Computed values

At the r²SCAN with HSE06 band edges level, Na on Ba's site in BaCO3 (Pmmn) (remark: further charges may be stable) shows an unpaired-spin count for q = 0 of 1 and an unpaired-spin count for q = -1 of 0.00.

According to DFT (r2SCAN), a (010)-oriented orthorhombic perovskite PbZrO3 surface (Pbam, no. 55) (top layer 2 O, then O) has a calculated surface band gap of 3.26 eV.

According to r²SCAN with HSE06 band edges, P on S's site in Sc2S3 (P-1) (site 2i at 0.01 0.71 0.88) has a 0–0 transition energy for electron capture starting from charge state 0 of 1.57 eV, a Franck–Condon shift for electron capture at charge 0 of 0.46 eV, a mean energy of the phonons coupled to electron capture by a center of charge 0 of 36 meV, a Huang–Rhys factor (lower bound) for electron capture in the 0 charge state of 12.7, a classical ΔEb for nonradiative electron capture at charge 0 of 0.66 eV and a PL peak position for radiative electron capture by the 0 charge state of 1.11 eV.

According to DFT (r2SCAN), a (110)-oriented VRh surface (Cmmm, no. 65) (top layer V, then Rh) has a scalar surface stress ½ Tr f (positive if tensile) of 2.2 N/m.

According to r²SCAN+rVV10 with HSE06 band edges, a Ba-on-Rb substitution in RbTi2Br9 (P2/c, no. 13) has an unpaired-spin count for q = +1 of 0.00 and an unpaired-spin count for q = 0 of 1.

According to hybrid DFT (HSE06), a N vacancy next to a Si vacancy in sinoite (Si2N2O) (remark: v_N–v_Si(-2) can rearrange into a lower defect; v_N–v_Si can rearrange into a lower defect; v_N(0) can rearrange into a lower defect; v_N can rearrange into a lower defect; the host may rearrange around v_Si(-2); v_Si can rearrange into a lower defect) has a binding energy (isolated defects minus complex) for V(N)⁰ + V(Si)⁻² → (V(N)–V(Si))⁻² of 5.03 eV.

According to DD-RSH-CAM, a N-on-O substitution in Ba3ZnPtO6 (R-3c, no. 167) has a (+1/0) defect level above the top of the valence band of 1.50 eV, a donor ionization energy (+1/0) of 4.04 eV, an acceptor ionization energy (0/-1) of 2.82 eV and a (0/-1) defect level below the bottom of the conduction band of 2.71 eV.

According to r²SCAN with HSE06 band edges, a Ge-on-Mg antisite defect in Mg2GeSe4 (Pnma, no. 62) (site 4a at 0 0 0) (remark: further charges may be stable) has an unpaired-spin count for q = +2 of 0.00, an unpaired-spin count for q = +1 of 1 and an unpaired-spin count for q = 0 of 0.00.

At the r²SCAN with HSE06 band edges level, an Al-on-Sn substitution in ZnIn2SnP4 (I-42m, no. 121) shows an acceptor ionization energy (0/-1) of 0.03 eV and a (0/-1) defect level below the bottom of the conduction band of 1.42 eV.

According to r²SCAN with HSE06 band edges, Cr on Zn's site in Zn3Se2S (Cc) (site 4a at 0.02 0.42 0.01) has a FWHM at room temperature of the luminescence from electron capture by a centre of charge +1 of 0.31 eV.

At the DFT (r2SCAN) level, a pair of Co_Pt and Pt_Co antisite defects in L10 CoPt (P4/mmm, no. 123) (charge: 0) shows a formation energy of a close antisite pair of 0.51 eV.

At the DFT (r2SCAN) level, antimony dissolved at low concentration in Nb3Si2 (P4/mbm, no. 127) (remark: it replaces Nb; with a chemical potential of -1.0 eV for the replaced atom) shows a ΔH_sol (elemental solute reference) of 2.05 eV.

According to DFT (r2SCAN), a (311)-oriented Sr2TmReO6 surface (Fm-3m, no. 225) (top layer O (out of SrO2), then Re) has a vacuum work function of 3.36 eV.

At the hybrid DFT (HSE06) level, a Zn vacancy in ZnIn2Se2S2 (P1, no. 1) (remark: further charges may be stable) shows a (+2/0) defect level above the top of the valence band of 0.28 eV, a (+2/0) defect level below the bottom of the conduction band of 1.90 eV, an acceptor ionization energy (0/-1) of 0.96 eV, a (0/-1) defect level below the bottom of the conduction band of 1.23 eV, a (-1/-2) defect level above the top of the valence band of 1.21 eV and a (-1/-2) defect level below the bottom of the conduction band of 0.97 eV.

At the r²SCAN with HSE06 band edges level, a Nb-on-Sr antisite defect in SrNb2O6 (P21/c, no. 14) (remark: further charges may be stable) shows an emission bandwidth at room temperature for hole capture by a center of charge +2 of 0.64 eV.

According to DFT (r2SCAN), a (010)-oriented Zr3N surface (Cmme, no. 67) (top layer Zr2N, then Zr2N) has a vacuum work function of 3.32 eV.

According to r²SCAN with HSE06 band edges, Ta on C's site in Si2(CN2)N2 (Aea2) (remark: further charges may be stable) has a (+1/0) defect level above the top of the valence band of 3.16 eV, a donor ionization energy (+1/0) of 2.61 eV, an acceptor ionization energy (0/-1) of 3.48 eV, a (0/-1) defect level below the bottom of the conduction band of 2.30 eV, a (-1/-3) defect level above the top of the valence band of 4.32 eV and a (-1/-3) defect level below the bottom of the conduction band of 1.46 eV.

According to r²SCAN+rVV10 with HSE06 band edges, a F-on-O substitution in CsAgO (I4/mmm, no. 139) has an emission bandwidth at room temperature for hole capture by a center of charge 0 of 0.51 eV.

According to DD-RSH-CAM, Nb on Zr's site in HfZr3O8 (P1) (site 1a at 0.53 1.0 0.5) has an emission bandwidth at room temperature for hole capture by a center of charge 0 of 0.72 eV.

At the DFT (r2SCAN) level, a (111)-oriented full-Heusler Co2MnAl surface (top layer half a layer of Co, then Mn) shows a vacuum work function of 4.10 eV.

According to r²SCAN+rVV10 with HSE06 band edges, a Sr-on-Ag substitution in Ag2Al2TeSe3 (C2, no. 5) (in the growth that favours it most) has a formation energy with the Fermi level at midgap of 1.42 eV.

According to DFT (r2SCAN), tantalum dissolved at low concentration in hexagonal YSi2 (remark: it replaces Si; with a chemical potential of 0.0 eV for the replaced atom) has a ΔH_sol (elemental solute reference) of 1.00 eV.

According to r²SCAN with HSE06 band edges, a Sn-on-Bi substitution in Bi2TeO6 (P21/c, no. 14) (in equilibrium with the phases into which the crystal would decompose) has a formation energy in the +1 charge state with the Fermi level at the valence band maximum of -0.03 eV, a formation energy in the 0 charge state with the Fermi level at the valence band maximum of 2.59 eV and a formation energy in the -1 charge state with the Fermi level at the valence band maximum of 5.00 eV.

According to r²SCAN+U, the (010) surface of AlWO4 (Cmmm) (ending in O over AlWO2, from the bulk band edges) has an electron affinity of 4.51 eV.

At the r²SCAN+rVV10 level, the (0001) surface of Bi2S3 (R-3m) (ending in S over Bi, from the bulk band edges) shows an ionization energy of 6.30 eV.

According to r²SCAN+rVV10 with HSE06 band edges, a La-on-Pb substitution in PbIBr (Pnma, no. 62) (in the growth that favours it most) (remark: further charges may be stable) has a formation energy in the +1 charge state with the Fermi level at the valence band maximum of -1.59 eV.

At the DFT (r2SCAN) level, the (100) surface of NbV2O7 (Pa-3) (ending in O over V) shows an outward relaxation of surface O atoms relative to the slab center of -0.19 Å.

According to r²SCAN with HSE06 band edges, Li on Zn's site in Mg3ZnS4 (P-43m) has an unpaired-spin count for q = +1 of 0.00, an unpaired-spin count for q = 0 of 1 and an unpaired-spin count for q = -1 of 0.00.

According to hybrid DFT (HSE06), a (101)-oriented AgGaSeS surface (I212121, no. 24) (top layer Se, then Ga, from the bulk band edges) has an electron affinity of 4.46 eV.

According to r²SCAN+rVV10, 1T-PtSe2 (P-3m1) has a nearest-neighbour Pt–Se distance of 2.51 Å.

According to DFT (r2SCAN), a neutral Pt vacancy in TiPtGa (P63/mmc) (Pt-rich) has a formation energy of 2.52 eV.

According to r²SCAN with HSE06 band edges, a Li-on-Mg substitution in corundum-type Mg4Nb2O9 (site 4d at 1/3 2/3 0.02, in the growth that favours it most) (remark: further charges may be stable) has a formation energy in the 0 charge state with the Fermi level at the valence band maximum of 1.82 eV and a formation energy in the -1 charge state with the Fermi level at the valence band maximum of 2.97 eV.